First-principles data

CoPd5 (R32) (-3% biaxial strain in the (0001) plane) was studied in DFT (r2SCAN) (remark: doubtful: the cells may be in different spin or electronic states, so their differences needn't come from the stated change), where its magnetic moment equals 0.64 μ_B/atom.

CdRhTe (F4̄3m, cubic) was studied in DFT (r2SCAN), where its E_form equals -0.24 eV atom⁻¹.

Within PBE0, MgHg5S6 (R32) is found to have a calculated minimum direct band gap of 1.687 eV.

Mn₈Ge (I4/mmm, tetragonal) was studied in HSEsol, where its density of electronic states g(E) within roughly 0.2 eV on either side of the Fermi level equals 0.514 states/eV per atom.

Within DFT (PBEsol), Fr₂NiF₆ (Fm3̄m, cubic) is found to have a stiffness matrix element C44 of 6.78 GPa, a Poisson's ratio (Voigt–Reuss–Hill average) of 0.341, an isotropic aggregate VP of 2.236 km/s, a polycrystalline shear wave velocity of 1.099 km/s and a ΘD (elastic) of 134.7 K.

CuAuAl2Te4 (I-4) (at 2 GPa) was studied in DFT (PBEsol), where its calculated minimum direct band gap equals 0.946 eV.

Pb₂CdSnS₄ (R3̄m, rhombohedral) was studied in DFT (PBEsol) (remark: without LO-TO splitting), where its maximum zone-center phonon frequency (no LO-TO splitting) equals 241 cm⁻¹.

Within PET-OMat-S (machine-learned potential), VPSe (Immm) is found to have a VRH shear modulus G of 90.82 GPa, a VRH Young's modulus of 217.3 GPa, a Poisson's ratio (Voigt–Reuss–Hill average) of 0.196, an isotropic aggregate VP of 6.421 km/s, a polycrystalline shear wave velocity of 3.947 km/s and a ΘD (elastic) of 522.6 K.

Within v2-sregTM, AgCu₃ (C2/m, monoclinic) (+2.4% (001) biaxial strain) is found to have a density of electronic states g(E) within roughly 0.2 eV on either side of the Fermi level of 0.310 states/eV per atom and an average vF of 9.870 10⁵ m/s.

Experiment gives Zr2Si (I4/mcm) a formation enthalpy of -50 kcal/mol (CuAl2 type, 298 K). Within OFR2, Zr2Si (I4/mcm) is found to have an E_form of -0.80 eV atom⁻¹.

Zr₂CdAl (P4/mmm, tetragonal) was studied in SevenNet-l3i5 (machine-learned potential), where its mean atomic volume equals 20.5 Å3/atom.

Fe₇Pt₂Co₅ (P4/mmm, tetragonal) (3 GPa) was studied in DFT (r2SCAN), where its magnetic moment equals 2.15 μ_B/atom.

CaNiSn (P4/nmm, tetragonal) (-2% [001] uniaxial strain) was studied in DFT (r2SCAN), where its density of electronic states g(E) within roughly 0.2 eV on either side of the Fermi level equals 0.700 states/eV per atom, its elastic strain energy equals 2.626 meV/atom and its σ (uniaxial, tension positive) equals -1.721 GPa.

Within DFT (r2SCAN), BAl3As2P2 (Pm) (remark: doubtful) is found to have a hole effective mass mh* harmonically averaged over directions of 0.430 m_e.

Within DFT (PBEsol), SrAg₂SnS₃Se (P1, triclinic) (-1.5% [010] uniaxial strain) is found to have a calculated minimum direct band gap of 0.910 eV.

Within HSE12, MgP₂O₆ (P3̄1m, trigonal) (in the MgAs₂O₆ lattice) is found to have a calculated minimum direct band gap of 6.519 eV.

ordered Hf₀.₅Ti₀.₅S₀.₅Se₁.₅ (Pm, monoclinic) (applied [010]–[100] shear of +1.5%) was studied in HSE06+D3(BJ), where its calculated minimum direct band gap equals 0.743 eV.

Sc₅Sb₄S (I4/mmm, tetragonal) was studied in DFT (PBEsol), where its lowest zone-center optical phonon frequency (negative if imaginary) equals 42.07 cm⁻¹.

A 2D slab of SnSe (+1.5% in-plane biaxial strain) was studied in WC, where its elastic strain energy equals 3.921 meV/atom and its mean normal membrane stress (tension positive) equals 0.902 N/m.

CaYSe₂ (R3̄m, rhombohedral) was studied in vdW-DF2, where its reflectivity R(λ = 589 nm) equals 8.756 %, its n at 589 nm equals 1.625, its absorption index k at 589 nm equals 0.483, its n at 193 nm equals 1.776 and its absorption index k at 193 nm equals 2.120.

PO₂ (P2₁/c, monoclinic) was studied in r2SCAN+D3(BJ), where its average P-site bond length (2 nearest neighbors) equals 1.517 Å.

Within DFT (r2SCAN), Hf₂WPt (P4/mmm, tetragonal) is found to have a ΘD (elastic) of 259.1 K.

Within TASK, Mg₂NiO₄ (Cmmm, orthorhombic) (in the Mg₂PdO₄ lattice) is found to have a calculated minimum direct band gap of 1.813 eV.

CdGeTeO₆ (P3̄1c, trigonal) was studied in MS0 (remark: doubtful), where its hole effective mass mh* harmonically averaged over directions equals 1.095 m_e.